[DFT-r2SCAN] As1 Fe1 K1 (P4/nmm), Cu at the Fe position (CuFe), 1 in 8 (remark: doubtful: it includes the strain energy of another functional's geometry): substitution energy = -0.6 eV
[DFT-r2SCAN] Mo6AgSe8 (R-3), neutral Ag-on-Se antisite (next to 1 Ag and 3 Mo), 30-atom cell, from the pure elements: formation energy = 2.6 eV
[DFT-r2SCAN] 1T-TiS2, Li at the Ti position (LiTi), 1 in 9 (remark: doubtful: it includes the strain energy of another functional's geometry): substitution energy = 4.9 eV
[SevenNet-0+D3(BJ) (machine-learned potential)] orthorhombic LaYO3(0 0 1) surface (Pnma), 5.8 Å film: surface energy = 1.3 J/m2
[DFT-HSE06] Bi2 I2 S1 Te1, Se at the I position (SeI) (site 2 of 2) in a sheet, 1 in 12 (remark: doubtful: it includes the strain energy of another functional's geometry): substitution energy = 1.5 eV
[optB88-vdW] PdSn2 (Fm-3m), neutral O interstitial, 24-atom cell: density of states within about 0.4 eV of the Fermi level = 0.389 states/eV per atom
[DFT-PBEsol] Sb1 Sc1 Te1(1 0 0) surface (I4/mmm), 4.1 Å film: electron affinity = 4.2 eV
[HSEsol] Al1 Cr3 Nb2 (R-3m), In at the Al position (InAl), 1 in 4: density of states within about 0.4 eV of the Fermi level = 0.428 states/eV per atom
[HISS] CaNi3Cu2 (P6/mmm), Au substituting for Ni, 1 in 18: density of states within about 0.4 eV of the Fermi level = 0.344 states/eV per atom
[TASK] Au1 Ge1 P2(1 1 0) surface (I-42d), 7.8 Å film: computed band gap = 0.2 eV
[DFT-PBEsol] Fe2 Si2 Tb1 (I4/mmm), Ge at the Si position (GeSi), 1 in 10 (remark: not the ground state): density of states within about 0.4 eV of the Fermi level = 1.810 states/eV per atom, spin polarisation near the Fermi level = -57.22 %, net spin moment of the cell = 31.69 μB, largest spin moment on one atom = 5.963 μB
[DFT-r2SCAN] Al2 Zn13 (R-3m), neutral vacant Zn site (VZn) (9-fold site), 30-atom cell: mean outward shift of the defect site's first shell of neighbours = -0.081 Å, largest shift of a host atom = 1.395 Å
[DFT-r2SCAN] Mg2La3Ga9 (C2/m), neutral La vacancy (next to 14 Ga and 2 Mg), 28-atom cell: mean outward shift of the defect site's first shell of neighbours = -0.053 Å, largest shift of a host atom = 0.372 Å
[DFT-r2SCAN] C4 Hf2 Sc1 Ta1 (P2/m), neutral vacant Hf site (VHf) (site 1 of 2), 32-atom cell, from the pure elements: formation energy = 9.2 eV
[HSE12s] Sr6SeTe5 (C2/m) (remark: doubtful): mean electron effective mass = 0.35 m_e
[vdW-DF2] Cr1 Rh3 (Pm-3m): density of states within about 0.4 eV of the Fermi level = 1.350 states/eV per atom, spin polarisation near the Fermi level = 27.19 %, largest spin moment on one atom = 2.878 μB
[DFT-PBEsol] Cd3 S1 Se1 Te1 (Cc), Bi at the Te position (BiTe), 1 in 6: substitution energy = 1.9 eV
[r2SCAN+rVV10] CaZn2AlSi (I-4m2), (100) surface, 6.0 Å film: density of states within about 0.2 eV of the Fermi level = 0.441 states/eV per atom
[BLYP] Ni1 Sb2 Sn1(11-20) surface (P3m1), 4.1 Å film: work function = 4.0 eV
[DFT-HSE06] B4P2AsSb (Cm), Sn substituting for As, 1 in 4 (remark: doubtful: it includes the strain energy of another functional's geometry): substitution energy = 2.3 eV
[DFT-r2SCAN] Ba3 Mg2(1 0 1) surface (P4/mmm), 8.4 Å film: surface energy = 0.5 J/m2
[DFT-HSE06] LaFeSi3 (I4mm), (100) surface, 8.3 Å film: computed band gap = 0.0 eV
[DFT-r2SCAN] fcc Pd(1 1 1) surface, 17.9 Å film: density of states within about 0.2 eV of the Fermi level = 2.175 states/eV per atom
[r2SCAN+D3(BJ)-ATM] Ag1 W1(0 1 0) surface (Cmme), 8.9 Å film: work function = 4.6 eV